When Ir incorporated on the Ga sublattice (IrGa) in InGaZnO4 in P2/m, monoclinic (Ga and Zn ordered in rows, charge +1, spin 1/2, about Cs symmetry, nucleus: Ir with 5 O at 1.89 to 2.06 Å, part of the defect and with the most spin) is calculated with DD-PBE0 on HSE06 geometries (remark: transition-metal guests' couplings missed their lab check; the orbital term is left out, and may be large; the isotropic part lacks core polarization), the axial ¹⁹³Ir hyperfine coupling b (A∥ = a + 2b) is -24.7 MHz.